DFT results

Task: estimate the GGA-PBEsol result for calcite lutetium borate in R$\bar{3}$c, No. 167.
Answer: lowest zone-centre optic mode frequency (negative when imaginary) 97.51 1/cm, mean clamped-ion dielectric constant 3.518, static refractive index n(0) averaged over directions 1.875 and birefringence (n$_e$ − n$_o$) -0.093

Task: estimate the MACE-MPA-0 (machine-learned potential) result for tetragonal WCo$_2$Al in P4/mmm, No. 123 (same cell size and shape as NbCo$_2$Al).
Answer: lowest zone-centre optic mode frequency (negative when imaginary) 104.5 1/cm

Q: What does PET-OMat-S (machine-learned potential) give for Ti3Ru2Al3 in Pmm2?
A: The lowest zone-centre optic mode frequency (negative when imaginary) is 53.64 1/cm.

Q: What does rVV10 give for rhombohedral Si$_2$GeSn in R3m, No. 160?
A: The lowest zone-centre optic mode frequency (negative when imaginary) is 60.48 1/cm.

Q: What does SevenNet-0+D3(BJ) (machine-learned potential) give for rhombohedral KLiTa$_2$O$_6$ in R3, No. 146?
A: The lowest zone-centre optic mode frequency (negative when imaginary) is 69.17 1/cm.

Task: estimate the PET-OMAD-S+D3(BJ) (machine-learned potential) result for tetragonal SnBiSbSe$_4$ in I$\bar{4}$m2, No. 119.
Answer: lowest zone-centre optic mode frequency (negative when imaginary) -98.67 1/cm

Task: estimate the EAM (force field) result for tetragonal Ti$_2$AlCu in P4/mmm, No. 123.
Answer: lowest zone-centre optic mode frequency (negative when imaginary) 138.9 1/cm

Q: What does PBE+D3(BJ) give for monoclinic indium monosulfide in C2/m, No. 12 (+1% biaxial strain parallel to (010))?
A: The lowest zone-centre optic mode frequency (negative when imaginary) is 54.86 1/cm.

Task: estimate the LDA result for B2 ScRu in Pm$\bar{3}$m, No. 221 (+2% biaxial strain parallel to (111)).
Answer: lowest zone-centre optic mode frequency (negative when imaginary) 210.3 1/cm

Q: What does CHGNet 0.3.0 (machine-learned potential) give for a 2D form of lead iodide?
A: The lowest zone-centre optic mode frequency (negative when imaginary) is 22.09 1/cm.

Q: What does GGA-PBE give for tetragonal zirconium silicon sulfide in P4/nmm, No. 129 (+1% biaxial strain parallel to (001))?
A: The lowest zone-centre optic mode frequency (negative when imaginary) is 127.3 1/cm.

Q: What does GGA-PBEsol give for CdSc2O4 in Fd-3m?
A: The lowest zone-centre optic mode frequency (negative when imaginary) is 123.0 1/cm, the mean clamped-ion dielectric constant is 4.632, the static refractive index n(0) averaged over directions is 2.152 and the birefringence (n$_e$ − n$_o$) is 0.000.

Task: estimate the MACE-MPA-0 (machine-learned potential) result for rhombohedral ZrCoGe$_2$Si$_2$ in R3m, No. 160.
Answer: lowest zone-centre optic mode frequency (negative when imaginary) 109.7 1/cm

Task: estimate the GGA-PBEsol result for ScNbO4 in Cmmm.
Answer: lowest zone-centre optic mode frequency (negative when imaginary) -113.0 1/cm

Q: What does PET-OMat-S (machine-learned potential) give for Co2NiGe6 in P-3m1?
A: The lowest zone-centre optic mode frequency (negative when imaginary) is 63.95 1/cm.

Q: What does GGA-PBE give for beta-cobalt aluminide (-2% biaxial strain parallel to (001))?
A: The lowest zone-centre optic mode frequency (negative when imaginary) is 337.1 1/cm.

Task: estimate the PET-MAD-S 1.6 (machine-learned potential) result for tetragonal GeSi$_5$ in I$\bar{4}$m2, No. 119 (-0.5% biaxial strain parallel to (110)).
Answer: lowest zone-centre optic mode frequency (negative when imaginary) 121.6 1/cm

Q: What does GGA-PBE give for cubic PdAu$_7$ in Fm$\bar{3}$m, No. 225?
A: The lowest zone-centre optic mode frequency (negative when imaginary) is 55.44 1/cm.

Q: What does PET-OMAD-S (machine-learned potential) give for orthorhombic InGa$_3$Sb$_4$ in Pmm2, No. 25?
A: The lowest zone-centre optic mode frequency (negative when imaginary) is 39.74 1/cm.

Q: What does GGA-PBE give for rhombohedral MgZnO$_2$ in R$\bar{3}$m, No. 166 (-0.8% biaxial strain parallel to (0001))?
A: The lowest zone-centre optic mode frequency (negative when imaginary) is 154.8 1/cm, the mean clamped-ion dielectric constant is 4.036, the static refractive index n(0) averaged over directions is 2.009 and the birefringence (n$_e$ − n$_o$) is -0.007.

Q: What does MACE-MPA-0 (machine-learned potential) give for PbB2SiO6 in R-3?
A: The lowest zone-centre optic mode frequency (negative when imaginary) is 83.16 1/cm.

Task: estimate the MACE-MPA-0 (machine-learned potential) result for zinc-blende GaAs in F-43m (+1.5% shear strain between [110] and [001]).
Answer: lowest zone-centre optic mode frequency (negative when imaginary) 246.4 1/cm

Task: estimate the GGA-PBE result for Sc4GaN5 in C2/m.
Answer: lowest zone-centre optic mode frequency (negative when imaginary) 108.7 1/cm

Task: estimate the CHGNet 0.3.0+D3(BJ) (machine-learned potential) result for cubic perovskite cesium lead bromide ([110]–[001] shear strain: +3%).
Answer: lowest zone-centre optic mode frequency (negative when imaginary) -26.56 1/cm

Task: estimate the GGA-PBEsol result for trigonal Ga$_8$As$_7$P in P3m1, No. 156 (-2.4% biaxial strain parallel to (0001)).
Answer: lowest zone-centre optic mode frequency (negative when imaginary) 30.07 1/cm

Task: estimate the SevenNet-0 (machine-learned potential) result for orthorhombic InCuO in Cmme, No. 67.
Answer: lowest zone-centre optic mode frequency (negative when imaginary) -34.53 1/cm

Q: What does MACE-MPA-0 (machine-learned potential) give for trigonal Ga$_2$AlAs$_3$ in P3m1, No. 156 (+1% uniaxial strain parallel to [11$\bar{2}$0])?
A: The lowest zone-centre optic mode frequency (negative when imaginary) is 53.87 1/cm.

Task: estimate the MACE-MPA-0 (machine-learned potential) result for monoclinic TaWReAsP$_2$ in Cm, No. 8.
Answer: lowest zone-centre optic mode frequency (negative when imaginary) -50.21 1/cm

Task: estimate the r²SCAN result for hexagonal InAlO$_3$ in P6$_3$/mmc, No. 194 (-1% biaxial strain parallel to (10$\bar{1}$0)).
Answer: lowest zone-centre optic mode frequency (negative when imaginary) 97.03 1/cm

Task: estimate the EAM (force field) result for rhombohedral W$_3$Ta$_3$Co$_7$ in R3m, No. 160.
Answer: lowest zone-centre optic mode frequency (negative when imaginary) 62.43 1/cm

Task: estimate the LDA result for hexagonal TaNbC$_2$ in P$\bar{6}$m2, No. 187.
Answer: lowest zone-centre optic mode frequency (negative when imaginary) 125.2 1/cm

Q: What does PBE+D3(BJ) give for InAlSb2 in P-4m2 (+1% uniaxial strain along [100])?
A: The lowest zone-centre optic mode frequency (negative when imaginary) is 47.91 1/cm.